DFT results

| formula | symmetry | case | method | result |
|---|---|---|---|---|
| orthorhombic PtGe | - | (001) surface, 9.1 Å thin film | r2SCAN | average distance from each atom to its closest neighbor 2.484 Å; separation of the film's two opposite outermost atomic planes 8.375 Å; shortest interatomic distance 2.447 Å |
| chalcopyrite CuInSe₂ | - | (110) surface, 6.1 Å thin film | PBEsol | average distance from each atom to its closest neighbor 2.399 Å; separation of the film's two opposite outermost atomic planes 4.498 Å; shortest interatomic distance 2.321 Å |
| Cd2ZnTe3 | P3m1 | (11-20) surface, 6.8 Å film | PBE | average distance from each atom to its closest neighbor 2.733 Å; separation of the film's two opposite outermost atomic planes 5.104 Å; shortest interatomic distance 2.620 Å |
| double perovskite Cs₂AgInF₆ | - | (110) surface, 12.7 Å thin film | PBEsol | average distance from each atom to its closest neighbor 2.298 Å; separation of the film's two opposite outermost atomic planes 12.06 Å; shortest interatomic distance 2.014 Å |
| CaO | - | (001) surface, 9.6 Å thin film | PBEsol | average distance from each atom to its closest neighbor 2.338 Å; separation of the film's two opposite outermost atomic planes 7.104 Å; shortest interatomic distance 2.334 Å |
| 4H-SnS₂ | P6₃mc | free-standing 2D crystal, 2L | PBE+D3(BJ) | average distance from each atom to its closest neighbor 2.580 Å; vertical distance between the top and bottom atoms 8.821 Å; average layer-to-layer distance 5.857 Å |
| TiGe₃S₄Se₄ | - | free-standing 2D crystal | PBEsol | average distance from each atom to its closest neighbor 2.432 Å; vertical distance between the top and bottom atoms 2.955 Å; a 6.964 Å; mean separation ⟨d⟩ between titanium and its 6 closest neighbors 2.488 Å; mean separation ⟨d⟩ between germanium and its 6 closest neighbors 2.490 Å |
| HgSnNP | P3m1 | (11-20) surface, 7.9 Å thin film | PBE | average distance from each atom to its closest neighbor 2.185 Å; separation of the film's two opposite outermost atomic planes 6.565 Å; shortest interatomic distance 1.981 Å |
| hexagonal GdCl₃ | - | (0001) surface, 8.1 Å thin film | PBE | average distance from each atom to its closest neighbor 2.713 Å; separation of the film's two opposite outermost atomic planes 6.674 Å; shortest interatomic distance 2.686 Å |
| L12 Fe₃Pt | Pm-3m | (111) surface, 8.6 Å thin film | PBE | average distance from each atom to its closest neighbor 2.620 Å; separation of the film's two opposite outermost atomic planes 6.487 Å; shortest interatomic distance 2.598 Å |
| CdGeO₃ | R-3c | (11-20) surface, 5.3 Å thin film | r2SCAN | average distance from each atom to its closest neighbor 1.916 Å; separation of the film's two opposite outermost atomic planes 4.496 Å; shortest interatomic distance 1.793 Å |
| ZrNbCN | P3m1 | (11-20) surface, 6.2 Å thin film | PBEsol | average distance from each atom to its closest neighbor 2.102 Å; separation of the film's two opposite outermost atomic planes 4.756 Å; shortest interatomic distance 2.029 Å |
| La | - | (10-10) film, about 10 Å thick, with Sc for the outermost La | PBEsol | average distance from each atom to its closest neighbor 3.365 Å; vertical distance between the top and bottom atoms 6.240 Å; substituent–host NN distance in the slab 3.293 Å |
| BaAl₂Te₄ | I422 | (100) surface, 8.5 Å thin film | PBEsol | average distance from each atom to its closest neighbor 2.754 Å; separation of the film's two opposite outermost atomic planes 7.228 Å; shortest interatomic distance 2.621 Å |
| InGaTeSe | - | free-standing 2D crystal | PBEsol | average distance from each atom to its closest neighbor 2.601 Å; vertical distance between the top and bottom atoms 5.441 Å; a 4.020 Å; cell length b 6.926 Å; mean separation ⟨d⟩ between selenium and its 3 closest neighbors 2.573 Å; mean separation ⟨d⟩ between tellurium and its 3 closest neighbors 2.736 Å |
| In₂AlN₃ | Cmc2₁ | (100) surface, 5.1 Å thin film | PBEsol | average distance from each atom to its closest neighbor 1.966 Å; separation of the film's two opposite outermost atomic planes 3.207 Å; shortest interatomic distance 1.909 Å |
| Cd₃HgZnTe₅ | R3m | (11-20) surface, 4.6 Å thin film | PBE | average distance from each atom to its closest neighbor 2.735 Å; separation of the film's two opposite outermost atomic planes 2.942 Å; shortest interatomic distance 2.599 Å |
| NbW₂Mo₃ | C2/m | (100) surface, 4.7 Å thin film | r2SCAN | average distance from each atom to its closest neighbor 2.602 Å; separation of the film's two opposite outermost atomic planes 2.949 Å; shortest interatomic distance 2.556 Å |
| cubic K₂SiF₆ | - | (110) surface, 11.7 Å thin film | PBE | average distance from each atom to its closest neighbor 1.971 Å; separation of the film's two opposite outermost atomic planes 11.01 Å; shortest interatomic distance 1.706 Å |
| AgSn₂ | Fm-3m | (111) surface, 15.7 Å thin film | PBE | average distance from each atom to its closest neighbor 2.910 Å; separation of the film's two opposite outermost atomic planes 13.53 Å; shortest interatomic distance 2.890 Å |
| InGaZnO4 | R3m | (11-20) surface, 5.0 Å film | PBEsol | average distance from each atom to its closest neighbor 1.936 Å; separation of the film's two opposite outermost atomic planes 3.551 Å; shortest interatomic distance 1.839 Å |
| La2YLuO6 | P3m1 | (11-20) surface, 5.7 Å film | PBE | average distance from each atom to its closest neighbor 2.187 Å; separation of the film's two opposite outermost atomic planes 4.411 Å; shortest interatomic distance 2.040 Å |
| SrTeO₃ | P2₁/m | - | PBEsol | average distance from each atom to its closest neighbor 2.035 Å; a 4.228 Å; cell length b 5.784 Å; angle between the a and c axes of the conventional cell 105.4 deg; mean separation ⟨d⟩ between strontium and its 7 closest neighbors 2.649 Å |
| Re₂Ni₄GaAl | C2/m | (100) surface, 7.1 Å thin film | PBEsol | average distance from each atom to its closest neighbor 2.407 Å; separation of the film's two opposite outermost atomic planes 6.573 Å; shortest interatomic distance 2.349 Å |
| MgCdAsCl | P3m1 | (11-20) surface, 4.4 Å film | r2SCAN | average distance from each atom to its closest neighbor 2.464 Å; separation of the film's two opposite outermost atomic planes 3.173 Å; shortest interatomic distance 2.463 Å |
| MgO | Fm-3m | (110) surface, 10.4 Å film | r2SCAN | average distance from each atom to its closest neighbor 2.045 Å; separation of the film's two opposite outermost atomic planes 8.823 Å; shortest interatomic distance 2.000 Å |
| Ru₂NiSi₆ | Immm | (100) surface, 5.8 Å thin film | PBE | average distance from each atom to its closest neighbor 2.359 Å; separation of the film's two opposite outermost atomic planes 4.086 Å; shortest interatomic distance 2.321 Å |
| Zn₂NCl | P3m1 | free-standing 2D crystal, 2L | PBE+D3(BJ) | average distance from each atom to its closest neighbor 2.055 Å; vertical distance between the top and bottom atoms 10.04 Å; average layer-to-layer distance 6.509 Å |
| HfVO₄ | Cmmm | (010) surface, 13.2 Å thin film | PBEsol | average distance from each atom to its closest neighbor 1.922 Å; separation of the film's two opposite outermost atomic planes 12.40 Å; shortest interatomic distance 1.811 Å |
| Ti₂Co₄AgAl | Cmmm | (100) surface, 6.0 Å thin film | PBEsol | average distance from each atom to its closest neighbor 2.406 Å; separation of the film's two opposite outermost atomic planes 5.146 Å; shortest interatomic distance 2.323 Å |
| AuCu₄ | R-3m | (10-11) surface, 6.9 Å thin film | LDA | average distance from each atom to its closest neighbor 2.442 Å; separation of the film's two opposite outermost atomic planes 5.713 Å; shortest interatomic distance 2.398 Å |
| W3Mo | P21/m | (010) surface, 6.7 Å film | PBEsol | average distance from each atom to its closest neighbor 2.669 Å; separation of the film's two opposite outermost atomic planes 4.318 Å; shortest interatomic distance 2.663 Å |